According to PBEsol ΔSCF on r2SCAN+rVV10 geometries, a surface O atom (bonded to Si, and to Si of the adsorbate; 0.1 Å above the adsorbate-free surface's top heavy atom) beside the adsorbed product of the step O-SiHCl2* + H2O → O-SiHCl(OH)* + HCl (earlier: SiHCl3 binds at O-H and loses Cl as HCl) on α-cristobalite SiO₂ (101) with silanol number αOH = 4.9 nm⁻² (single silanols) (adsorbed at a surface density of 0.61 × 10¹⁴ per cm²) (remark: its lab check passed, but had no case like this; the product may have lower forms) has a core-level O 1s binding energy (from the vacuum level of the adsorbate-free surface, calibrated to one measured line) of 538.10 eV and a core-level O 1s binding-energy shift (relative to the substrate's own line) of 0.16 eV. At the PBEsol ΔSCF on r2SCAN+rVV10 geometries level, an O atom (bonded to C, and to Al of the surface; one of 3 alike) of intact adsorbed W(CO)6 on bare α-Al2O3(0001) (coverage 0.73 per nm²) (remark: its lab check passed, but had no case like this; less sure, as electrons probably drifted into a level that the hole pulls down) shows a core-level O 1s binding energy (from the vacuum level of the adsorbate-free surface, calibrated to one measured line) of 540.61 eV and a core-level O 1s binding-energy shift (relative to the substrate's own line) of 5.15 eV. At the HSE06 ΔSCF on r2SCAN+rVV10 geometries level, an O atom (bonded to C, and to Hf of the surface) of intact adsorbed acetic acid on fluorinated (1̄11) facet of m-HfO₂ (θ_F = 18.3 nm⁻²) (adsorbed at a surface density of 0.76 × 10¹⁴ per cm²) (remark: its lab check passed, but had no case like this; the surface is metastable, as it has a lower form; a bond of the surface opens) shows a core-level O 1s binding energy (from the vacuum level of the adsorbate-free surface, calibrated to one measured line) of 539.40 eV and a core-level O 1s binding-energy shift (relative to the substrate's own line) of 1.45 eV. At the RPBE ΔSCF on r2SCAN+rVV10 geometries level, an O atom (bonded to H and C; donating an H bond to O) of intact adsorbed acetic acid on Ir(111) with one fcc-bound O atom per four top-layer Ir atoms (2×2 periodicity) (adsorbed at a surface density of 0.98 × 10¹⁴ per cm²) (remark: at best metastable, as a reacted form is lower) shows a core-level O 1s binding energy (from the Fermi level, calibrated to one measured line) of 533.14 eV. According to LAK ΔSCF on r2SCAN geometries, an added O atom (bonded to 5 Ti at 2.10 to 2.24 Å; in the electrode's outer plane) at O on N's site (in the electrode's outer plane) in a stack of TiN(001)/m-HfO₂(010)/TiN(001) stack with 3.7 extra O atoms per nm² (remark: atoms' shifts narrowly missed their lab check; one small model of the interface; the oxide's binding energies are probably too high) has a core-level O 1s binding energy (from the Fermi level, calibrated to one measured line) of 530.66 eV. According to PBEsol ΔSCF on r2SCAN+rVV10 geometries, an O atom (bonded to Ru) of intact adsorbed RuO4 on Mo(110), with half a layer of O in threefold hollows (2×1) (coverage 0.89 per nm²) (remark: its lab check passed, but had no case like this; partly dissociated, with a bond stretched by over 18%; at best metastable, as a reacted form is lower; a bond of the surface opens) has a core-level O 1s binding energy (from the Fermi level, calibrated to one measured line) of 530.60 eV. At the r2SCAN ΔSCF on HSE06+D3(BJ) geometries level, the mean line of the regular O atoms inside the amorphous Al2O3 in a stack of SnO(001) with an amorphous Al₂O₃ overlayer (remark: one small model of the interface; includes this model's interface dipole) shows a core-level O 1s binding energy (from the valence band maximum of SnO, calibrated to one measured line) of 531.87 eV. According to r2SCAN ΔSCF on r2SCAN+rVV10 geometries, an O atom (in C2F3O2; bonded to C, and to Si of the surface) of reacted CF3COOH (split into C2F3O2 (on Si) and H (on N)) on amorphous Si₃N₄ slab terminated by NH₂ (4.3 nm⁻²) and NH (4.3 nm⁻²) (adsorbed at a surface density of 0.86 × 10¹⁴ per cm²) (remark: its lab check passed, but had no case like this; one small patch, and a learned potential made the glass; the surface is metastable, as it has a lower form; other products may be lower) has a core-level O 1s binding energy (from the vacuum level of the adsorbate-free surface, calibrated to one measured line) of 537.77 eV. According to r2SCAN ΔSCF on r2SCAN+rVV10 geometries, a surface O atom (bonded to 3 Zr; 1.7 Å below the surface's top heavy atom; one of 6 alike) of hydroxylated monoclinic ZrO2(-111), with 2.3 terminal OH, 2.3 bridging OH and 2.3 H2O per nm² (remark: its lab check passed, but had no case like this) has a core-level O 1s binding energy (from the vacuum level, calibrated to one measured line) of 534.25 eV, a core-level O 1s binding-energy shift (relative to the substrate's own line) of -0.26 eV, an initial-state part of the O 1s shift (relative to the substrate's own line) of -0.34 eV and a final-state (screening) part of the O 1s shift (relative to the substrate's own line) of 0.08 eV. At the PBEsol ΔSCF on HSE06 geometries level, the mean line of the regular O atoms inside the amorphous HfO2 in a stack of atomistic model 2 of the all-amorphous HfO₂-on-SiO₂ stack (remark: one small model of the interface) shows a core-level O 1s binding energy (from the valence band maximum of amorphous HfO2, calibrated to one measured line) of 528.66 eV. At the r2SCAN ΔSCF on r2SCAN+rVV10 geometries level, a surface O atom (bonded to 3 Mg, and to Ti of the adsorbate; 0.4 Å above the adsorbate-free surface's top heavy atom) beside intact adsorbed TiCl4 on hydroxylated (111) surface of MgO with a bridging OH coverage of 13.1 nm⁻² (adsorbed at a surface density of 1.09 × 10¹⁴ per cm²) (remark: its lab check passed, but had no case like this; a bond of the surface opens) shows a core-level O 1s binding energy (from the vacuum level of the adsorbate-free surface, calibrated to one measured line) of 533.23 eV, a core-level O 1s binding-energy shift (relative to the substrate's own line) of 1.00 eV, an initial-state part of the O 1s shift (relative to the substrate's own line) of 1.86 eV and a final-state (screening) part of the O 1s shift (relative to the substrate's own line) of -0.86 eV. According to r2SCAN ΔSCF on r2SCAN+rVV10 geometries, an O atom (bonded to C and P; one of 3 alike) of gaseous trimethoxyphosphine (P(OMe)3) (single molecule in vacuum) has a core-level O 1s binding energy (from the vacuum level, calibrated to one measured line) of 538.22 eV, a core-level O 1s binding-energy shift (relative to O bonded to 2 H in gaseous H2O) of -1.68 eV, an initial-state part of the O 1s shift (relative to O bonded to 2 H in gaseous H2O) of 0.24 eV and a final-state (screening) part of the O 1s shift (relative to O bonded to 2 H in gaseous H2O) of -1.92 eV. According to PBEsol ΔSCF on r2SCAN geometries, an O atom (bonded to 2 Si at 1.59 to 1.62 Å with an angle of 161°; 5.0 Å into the amorphous SiO2 from the electrode's outer plane) in a stack of amorphous SiO₂ sandwiched between Ru(0001) electrodes with 1.1 additional O atoms/nm² (remark: atoms' shifts narrowly missed their lab check; one small model of the interface; the oxide's binding energies are probably too high) has a core-level O 1s binding energy (from the Fermi level, calibrated to one measured line) of 532.85 eV. According to HSE06 ΔSCF on r2SCAN+rVV10 geometries, a surface O atom (bonded to Zn, and to W of the adsorbate; 0.3 Å below the adsorbate-free surface's top heavy atom) beside intact adsorbed WF6 on amorphous InGaZnO4 with 6.9 OH per nm² (coverage 0.86 per nm²) (remark: its lab check passed, but had no case like this; one small patch, and a learned potential made the glass; the surface is metastable, as it has a lower form; a bond of the surface opens) has a core-level O 1s binding energy (from the vacuum level of the adsorbate-free surface, calibrated to one measured line) of 536.38 eV and a core-level O 1s binding-energy shift (relative to the substrate's own line) of 1.84 eV. At the HSE06 ΔSCF on r2SCAN+rVV10 geometries level, an O atom (in C11H21O2; bonded to C, and to Si of the surface; accepting an H bond from O) of reacted 2,2,6,6-tetramethyl-3,5-heptanedione (enol) (turned into C11H21O2 (with H from the slab, on Si)) on Si(100)-(2×1), with one H on each dimer atom (coverage 0.42 per nm²) (remark: its lab check passed, but had no case like this; other products may be lower) shows a core-level O 1s binding energy (from the vacuum level of the adsorbate-free surface, calibrated to one measured line) of 536.30 eV. At the LAK ΔSCF on r2SCAN geometries level, an added O atom (bonded to 2 Ti at 1.99 to 2.00 Å and 2 Zr at 2.20 to 2.67 Å; 1.9 Å into the amorphous ZrO2 from the electrode's outer plane) at interstitial O (1.9 Å into the amorphous ZrO2 from the electrode's outer plane) in a stack of TiN(001)/a-ZrO₂/TiN(001) (+5.2 O/nm²) (remark: atoms' shifts narrowly missed their lab check; one small model of the interface; includes a wider rearrangement of the stack; the oxide's binding energies are probably too high) shows a core-level O 1s binding energy (from the Fermi level, calibrated to one measured line) of 529.59 eV. At the r2SCAN ΔSCF level, an O atom (bonded to 4 Hf at 2.05 to 2.69 Å; 2.1 Å from the defect's centre; 3.4 Å into the amorphous HfO2 from the electrode's outer plane) at an O vacancy (2.2 Å into the amorphous HfO2 from the electrode's outer plane) in a stack of a-HfO₂ with Ru(0001) top and bottom electrodes (remark: atoms' shifts narrowly missed their lab check; one small model of the interface; the stack has a lower, rebuilt form; includes a wider rearrangement of the stack; the oxide's binding energies are probably too high) shows a core-level O 1s binding energy (from the Fermi level, calibrated to one measured line) of 530.28 eV. According to PBEsol ΔSCF on r2SCAN+rVV10 geometries, an O atom (bonded to H and C, and to Ti of the surface) of intact adsorbed acetylacetone (enol) on bare C54-TiSi2(001) (coverage 0.64 per nm²) (remark: its lab check passed, but had no case like this; the thin slab distorts; the surface is metastable, as it has a lower form) has a core-level O 1s binding energy (from the Fermi level, calibrated to one measured line) of 533.29 eV. According to HSE06 ΔSCF on r2SCAN+rVV10 geometries, an O atom (in ClMoO2; bonded to Mo, and to In of the surface; one of 2 alike) of the adsorbed product of the step MoO2Cl2 → MoO2Cl* + Cl* on bare bixbyite In2O3(111) (coverage 0.56 per nm²) (remark: its lab check passed, but had no case like this; the product may have lower forms) has a core-level O 1s binding energy (from the vacuum level of the adsorbate-free surface, calibrated to one measured line) of 536.54 eV and a core-level O 1s binding-energy shift (relative to the substrate's own line) of 1.63 eV. According to HSE06 ΔSCF on r2SCAN+rVV10 geometries, an O atom (in C2H5O3Zn; bonded to H and O; accepting an H bond from O, donating an H bond to O) of the adsorbed product of the step O-ZnEt* + O3 → O-Zn(CH2CH2-OOOH)* (earlier: ZnEt2 binds at O-H and loses Et as C2H6) on ZnO(0001) (wurtzite, hydroxylated, 5.6 bridging OH/nm²) (adsorbed at a surface density of 0.92 × 10¹⁴ per cm²) (remark: its lab check passed, but had no case like this; the slab has an unscreened polarization field; the slab's own field lowers the top's lines by roughly 0.2 eV against the substrate's; the product may have lower forms; less sure, as electrons probably drifted into a level that the hole pulls down) has a core-level O 1s binding energy (from the vacuum level of the adsorbate-free surface, calibrated to one measured line) of 536.12 eV and a core-level O 1s binding-energy shift (relative to the substrate's own line) of 3.00 eV. According to r2SCAN ΔSCF, an O atom (bonded to 2 Si at 1.64 to 1.70 Å with an angle of 102°; 3.6 Å from the defect's centre; 3.2 Å into the amorphous SiO2 from the electrode's outer plane) at Cl on O's site (2.0 Å into the amorphous SiO2 from the electrode's outer plane) in a stack of amorphous SiO2 between Mo(110) electrodes with 1.8 more O per nm² (remark: atoms' shifts narrowly missed their lab check; one small model of the interface; the stack has a lower, rebuilt form; includes a wider rearrangement of the stack; atoms move off their sites; the oxide's binding energies are probably too high) has a core-level O 1s binding energy (from the Fermi level, calibrated to one measured line) of 530.94 eV. According to PBEsol ΔSCF on r2SCAN+rVV10 geometries, an O atom (in CO; bonded to C) of the adsorbed product of the step Ru(dmbd)(CO)3 → Ru(dmbd)(CO)2* + CO* (dmbd = 2,3-dimethylbutadiene) on pristine Pt(111) (adsorbed at a surface density of 0.94 × 10¹⁴ per cm²) (remark: its lab check passed, but had no case like this; the program warned about the relaxation's electronic state; the product may have lower forms) has a core-level O 1s binding energy (from the Fermi level, calibrated to one measured line) of 530.51 eV. According to r2SCAN ΔSCF on r2SCAN+rVV10 geometries, an O atom (bonded to C; one of 3 alike) of gaseous tricarbonyl(nitrosyl)cobalt (Co(CO)3(NO)) (single molecule in vacuum) has a core-level O 1s binding energy (from the vacuum level, calibrated to one measured line) of 540.08 eV, a core-level O 1s binding-energy shift (relative to O bonded to 2 H in gaseous H2O) of 0.18 eV, an initial-state part of the O 1s shift (relative to O bonded to 2 H in gaseous H2O) of 2.45 eV and a final-state (screening) part of the O 1s shift (relative to O bonded to 2 H in gaseous H2O) of -2.27 eV.